Computed values

| Crystal | Space group | Case | Functional | Remark | Result |
|---|---|---|---|---|---|
| MgAl2O4 spinel | - | phosphorus replacing aluminum | r2SCAN | - | shortest P–O bond length, q = 0 1.71 Å; Δr(P) from the lattice site, q = 0 0.19 Å |
| bare bixbyite In2O3(111) | - | surface In atom (bonded to 5 O, and to S of the adsorbate; 0.8 Å below the adsorbate-free surface's top heavy atom; one of 2 alike) beside reacted H2S (split into SH (on In) and H (on O)), coverage 0.56 per nm² | r2SCAN ΔSCF on r2SCAN+rVV10 geometries | its lab check passed, but had no case like this; its calibration, in a metal, may not carry over; other products may be lower | E_B(In 3d5/2) (adsorbate-free surface E_vac = 0, calibrated to one experimental line) 449.48 eV |
| bare diamond(001)-2×1 | - | neutral As atom on C's site, surface cell area 1.01 nm² | r2SCAN+rVV10 | a carrier lies partly on the slab's underside; the reference's carrier lies at the surface, so it depends on that one's depth | average As–host bond length, third atomic layer, between dimer rows 1.81 Å; ⟨d(As–host)⟩, layer 4, between dimer rows 1.81 Å; mean As-host bond distance (As in the 6th atomic layer) 1.77 Å |
| gallium zinc oxide (amorphous, 1 Ga per 1 Zn) | - | Zn atom (bonded to 3 O and 1 H; to 4 O without the defect; 1.90 Å from the defect) at an O vacancy holding one H (charge +1; as H on metal; the missing O was bonded to 1 Ga and 2 Zn; nearest metals Ga at 1.7 Å, Zn at 2.0 Å, Zn at 2.2 Å, Zn at 2.9 Å and Zn at 3.8 Å) | LAK on r2SCAN geometries | such values missed their lab check; a learned potential made the glass | QCC C_Q for Zn-67 -27.4 MHz |
| dimerized Si(100) slab (2×1 reconstruction, one terminal H per dimer atom) | - | band of the Ru-C stretch of CH bonded to two C and Ru (mixed with the skeletal bend at CH bonded to two C and Ru; one mode per cell) at the reacting site after the step Si-H* + Ru(EtCp)(dmpd) → Si-Ru(EtCp)* + Hdmpd (dmpd = 2,4-dimethylpentadienyl), 1.2 nm² supercell | r2SCAN+rVV10 | the product may have lower forms | harmonic frequency 422 cm-1; vibrational wavenumber in the harmonic approximation with hydrogen exchanged for deuterium 392 cm-1 |
| yttrium and hydrogen co-doped monoclinic Hf0.5Zr0.5O2 (P21/c) with cation-site and anion-site dopant fractions of 6.25% and 3.12% respectively | - | unstressed, disorder represented by a single Hf15Zr15Y2O62H2 quasirandom cell | r2SCAN+rVV10 | - | ⟨ε^S⟩, static relative permittivity 18.0; lowest principal static κ at fixed strain 15.0; ε_2^S (static, ε_1^S ≤ ε_2^S ≤ ε_3^S, principal values) 18.9; largest principal static ε_r at constant strain 20.1 |
| rutile GeO2 | P42/mnm | Tc on Ge's site, charge +2, spin 1/2, about D2h symmetry, nucleus: O with 1 Tc at 1.88 Å and 2 Ge at 1.96 Å, 1.88 Å from the atom with the most spin, mean of 2 alike | PBEsol on HSE06 geometries | - | isotropic part of the ¹⁷O hyperfine tensor 1.12 MHz; ¹⁷O anisotropic HFCC A_aniso (A∥ = A_iso + 2A_aniso) 1.32 MHz; ¹⁷O C_Q 3.71 MHz; net unpaired spin inside the atomic Voronoi polyhedron -0.007 electrons |
| h-BN | - | pair made of carbon replacing nitrogen and carbon replacing nitrogen, at the measured lattice, charge +1, spin 1/2, about C2v symmetry, nucleus: N with 3 B at 1.44 Å, 2.59 Å from the atom with the most spin | r2SCAN on HSE06 geometries | in a test radical the isotropic part was over 25% off the all-electron value | isotropic hyperfine parameter A_iso of ¹⁴N 6.52 MHz; axial part b of the ¹⁴N hyperfine interaction (A∥ = a_iso + 2b) 5.58 MHz |
| (101) surface of α-cristobalite SiO2 with 4.9 Q³ silanols/nm² | - | band of the rock of CH3 bonded to Si (mixed with the antisymmetric Si-C stretch of CH3 bonded to Si; the 3rd highest in wavenumber of 3 such; 2 modes per cell) at the reacting site before the step O-SiMe3* + AlMe3 → O-AlMe2* + SiMe4 (earlier: SiMe3(NMe2) binds at O-H and loses NMe2 as HNMe2), 1.6 nm² supercell | r2SCAN+rVV10 | less sure, as it couples to atoms that were held | portion of the band attributable to the stated motion 64 % |
| GB diffusion of Al in fcc Cu, Σ9 (114)[1-10] symmetric tilt boundary | - | - | PBEsol | the same calculation in r2SCAN missed its lab check | total activation energy for diffusion along [1-10] 1.61 eV; total activation energy for diffusion along [22-1] 1.68 eV |
| process ZrCl3(NiPr2)(g) + e⁻ → ZrCl2(NiPr2)(g) + Cl⁺(g) + 2e⁻ | - | - | PBE0-D3(BJ)//ωB97X-D3(BJ) | not checked against measurements | thermochemical threshold E_th(0 K) 18.04 eV |
| gaseous HfCpMe3 | - | name: (cyclopentadienyl)trimethylhafnium | binary-encounter-Bethe (BEB) theory on G0W0 levels//ωB97X-D3(BJ) | not checked against measurements | total electron-impact ionization cross section at 10 eV 0.440 Å²; total electron-impact ionization cross section at 12 eV 2.03 Å²; total electron-impact ionization cross section at 15 eV 5.25 Å²; total electron-impact ionization cross section at 20 eV 11.4 Å²; total electron-impact ionization cross section at 30 eV 19.9 Å²; total electron-impact ionization cross section at 50 eV 26.2 Å² |
| O vacancy with one H inside, in amorphous InScO (cation ratio In:Sc = 5:1) | - | site-averaged, Fermi level at the conduction band minimum (n-type limit), ½O2 and ½H2 references | HSE06 | a learned potential made the glass; not checked against measurements | formation energy in charge state +1 3.18 eV |
| the reaction Al(C2H5)Cl2* → Al(C2H5)Cl* + Cl* on Al/Cu-terminated θ-CuAl2(101) | - | - | r2SCAN+rVV10//rev-vdW-DF2 | the same calculation in rev-vdW-DF2 missed its lab check | E_TS − E_IS, with the adsorbed reactant as initial state 0.05 eV; saddle-point energy with respect to the gaseous reactant -1.67 eV |
| CH3C(CH2)OH on Al-terminated NiAl(100) | - | - | RPBE//rev-vdW-DF2 | the same calculation in rev-vdW-DF2 missed its lab check on binding energies | adsorption Gibbs free energy ΔG_ads(T, p) at T = 200 °C and p = 10 Pa, harmonic approximation 0.04 eV; adsorption Gibbs free energy ΔG_ads(T, p) at T = 300 °C and p = 10 Pa, harmonic approximation 0.32 eV; adsorption Gibbs free energy ΔG_ads(T, p) at T = 400 °C and p = 10 Pa, harmonic approximation 0.60 eV |
| adsorbate-free Co(0001) | - | Cl atom (bonded to 3 Co of the surface) of reacted WOCl4 (split into Cl3OW (on Co) and Cl (on Co)), coverage 1.19 × 10¹⁴ cm⁻² | r2SCAN ΔSCF on r2SCAN+rVV10 geometries | its lab check passed, but had no case like this; other products may be lower | Cl 2p3/2 core-level binding energy relative to E_F (calibrated against one experimental peak) 198.58 eV |
| InGaZnO4 | P2/m | pair made of lithium replacing zinc and lithium replacing zinc, Ga and Zn ordered in rows, charge -1, spin 1/2, about Cs symmetry, nucleus: Ga with 4 O at 1.84 to 1.86 Å, 2.64 Å from the atom with the most spin | DD-PBE0 on HSE06 geometries | - | ⁶⁹Ga quadrupole coupling constant -12.0 MHz; net unpaired spin inside the atomic Voronoi polyhedron -0.003 electrons |
| gaseous Al(CF3)Cl | - | name: chloro(trifluoromethyl)aluminium | G0W0@ωB97X-D3(BJ)//ωB97X-D3(BJ) | not checked against measurements | binding energy of occupied level 1, counted from the highest, with levels of like energy grouped 9.2 eV; binding energy of occupied level 2, counted from the highest, with levels of like energy grouped 11.9 eV; binding energy of occupied level 3, counted from the highest, with levels of like energy grouped 12.4 eV; binding energy of occupied level 4, counted from the highest, with levels of like energy grouped 12.6 eV; binding energy of occupied level 5, counted from the highest, with levels of like energy grouped 12.6 eV; binding energy of occupied level 6, counted from the highest, with levels of like energy grouped 12.8 eV |
| 3-atom Nb cluster on the bare MgO(100) surface | - | putative global minimum, unreacted with the surface | PBEsol | the same calculation in r2SCAN+rVV10 missed its lab check | energy gain per atom on clustering of isolated adatoms (positive if clustering is favorable) 2.61 eV; energy to remove one atom from the cluster as an isolated adatom 3.25 eV; energy per atom relative to the bulk metal 3.36 eV |
| rhombohedral Bi2Te3 | R-3m | Sb on Te's site, on the 6c site with 3 Bi + 2 Te neighbours at a mean 3.36 Å | r2SCAN+rVV10 | - | shortest Sb–Te bond length, q = +1 2.85 Å; Δr(Sb) from the lattice site, q = +1 0.57 Å |
| Si–N bond cleavage by F⁻ in the silicon nitride cluster model Si(NH2)2(OH)-NHSiH3 in aqueous solution | - | extra explicit waters: 4, etchant: 1 M, mechanism: associative | PBE0-D3(BJ)/SMD//B3LYP-D4 | this method missed its lab check; in ωB97M-V/SMD it lies below a neighboring minimum, so is no barrier from that side | Gibbs energy of the third activated complex (breaking of the Si-N bond and transfer of H) minus that of the separated reactants at 25 °C 51.7 kJ mol⁻¹ |
| RuOF4(g) + CH3CH(CH3)OH(g) → RuO(CH3CH(CH3)O)F3(g) + HF(g) | - | - | ωB97X-D3(BJ) | - | Δ‡S at 298 K and 1 bar (singlet PES, referenced to separated reactants) -182.0 J/(mol K); ΔZPE‡ (singlet, relative to separated reactants) -4.0 kJ mol⁻¹ |
| Hf0.5Zr0.5O2 (Pca2₁) | - | epitaxially strained to the (011) plane of the polar phase at -1% biaxial strain, in its own lowest-energy orientation, single Hf16Zr16O64 SQS | LDA | not checked against measurements | energy relative to the polar orthorhombic Pca2_1 film 0.0 meV per formula unit |
| 4H-SiC | - | pair made of boron replacing silicon and boron replacing carbon, 4H, q = -1, Cs symmetry | HSE06 at r2SCAN's lattice | - | d_avg(B–C) for the defect B nearest to C (3 C neighbors) 1.697 Å; d_avg(B–Si) for the defect B nearest to Si (3 Si neighbors) 1.935 Å |
| indium gallium oxide (amorphous, 1 In per 2 Ga) | - | Ga atom (bonded to 4 O; to 5 O without the defect; 2.19 Å from the defect) at an O vacancy (charge +2; the missing O was bonded to 1 In and 2 Ga; nearest metals In at 2.1 Å, Ga at 2.2 Å, Ga at 2.4 Å, Ga at 3.0 Å and Ga at 3.7 Å) | LAK on r2SCAN geometries | such values missed their lab check; a learned potential made the glass; includes a lasting rearrangement of the glass | ⁷¹Ga quadrupole coupling constant (C_Q) 25.7 MHz |
| gas-phase ion-pair formation e⁻ + TiF2(NMe2)2 → TiF2(NMe2)⁻ + NMe2⁺ (rearranged) + e⁻ | - | - | B2GP-PLYP-D3(BJ)//ωB97X-D3(BJ) | not checked against measurements; a ground state's spin is unsure | thermochemical threshold E_th(0 K) 8.63 eV |
| O2 on fluorinated h-La2O3(0001) (15.0 F/nm²) | - | intact molecule, surface coverage 0.83 nm^-2 | r2SCAN+rVV10 | one of several forms of this termination; the surface is metastable, as it has a lower form | net atoms-in-molecules (Bader) charge on the adsorbate 0.00 e; vacuum energy level shift on adsorption -0.09 eV; modulus of the adsorbate's Hirshfeld-projected spin magnetic moment 1.97 Bohr magnetons |
| alpha-Al2O3 | - | platinum replacing aluminum, energetically preferred configuration in each charge state | r2SCAN | the supercell may bias an open shell's anisotropy; not checked against measurements | algebraically smallest eigenvalue of P_ij, the elastic dipole tensor, in the 0 charge state (positive if the crystal expands) 11.5 eV; middle principal value of the elastic dipole tensor P_ij at q = 0 (positive = expands the crystal) 13.0 eV; highest principal component of the elastic dipole tensor, P_max (charge state 0, positive for expansion of the host) 20.4 eV |
| 3C-SiC:Ti (F-43m, [Ti] = 1.5×10²¹ cm⁻³, 3.12% of Si sites) | - | periodic dopants in the neutral charge state, lattice vectors of the r2SCAN-relaxed undoped host, spin-orbit effects omitted | TASK on r2SCAN geometries | the same calculation in HSE06 missed its lab check | theoretical bandgap shift upon doping, measured between the host-like band edges 0.108 eV |
| reaction Si2H6* → 2 SiH3* on Rh(111) precovered with 2.5 Me-amd per nm² | - | 1.57 nm² cell, Me-amd: N,N'-dimethylacetamidinate | harmonic transition-state theory on optB88-vdW//rev-vdW-DF2 | the same calculation in rev-vdW-DF2 missed its lab check on clean surfaces' barriers; a bond is so stretched that an adsorbate may be little more than its pieces; the path may rise further; only an estimate, as no saddle converged; further bonds break past the saddle | log10 of the reverse rate constant in s⁻¹ at 300 °C, per site at unit coverages -22.5 |
| zinc-blende InP | F-43m | In on P's site, charge +3, spin 1/2, about Cs symmetry, nucleus: P with 4 In at 2.56 to 2.60 Å, 3.31 Å from the atom with the most spin, mean of 2 alike | r2SCAN on HSE06 geometries | this charge is never the stable one; the isotropic part lacks core polarization | isotropic ³¹P hyperfine coupling constant 127 MHz; axial hyperfine parameter b of phosphorus-31 (with A∥ = a + 2b) 25.6 MHz |
| •In≡P2O dangling bond with an added H, near the Al2O3/InP(001) interface with In termination | - | 0.3 Å into InP from its cation-terminated (001) underside, which forms interface 2 with Al2O3 | r2SCAN | one site in one model; the defect moves or rebonds away from this site; a lower structure may be missing; not checked against measurements | energy gained by moving H from an interstitial site 9.1 Å into InP to the bound site, E_F at the gap centre of InP 0.53 eV; H binding energy, interstitial reference 9.1 Å into the InP (positive = bound), n-type limit with E_F at the InP CBM 1.50 eV |